First-principles data

vdW-DF2 predicts that monoclinic BiSbS2Te (P2/m, monoclinic) (remark: doubtful: the cell and its end members may not have kept one structure) has a Bi2S2Te–Sb2S2Te mixing energy (R-3m endmembers as reference) of 0.189 meV atom⁻¹.